strontium platinum oxide (SrPtO3) (space group Pnma, No. 62), (011) face by r2SCAN (remark: may be polar) -> surface energy 1.34 J/m²